First-principles data

RPBE run on Ti4TaC4 (I4/m), (001) surface finished: ΔE_N (RPBE) = -2.69 eV
r2SCAN+U run on Li2VO3 (No. 63) finished: incompressibility = 94 GPa
r²SCAN run on CrIr2Zn(102) slab (No. 123) finished: electron work function = 4.86 eV
r²SCAN run on Sc4HfN4 (No. 12) finished: magnetic moment per atom = 0.00 μB per atom